First-principles data

* rock-salt SrTe in Fm-3m, No. 225, uniaxial strain ∥ [001]: -1%: DFT-PBEsol energy relative to the unstrained cell 1.035 meV/atom, uniaxial stress, positive in tension -0.896 GPa
* NbSiC2 in P-4m2, No. 115: DFT-PBEsol energy of formation 0.24 eV per atom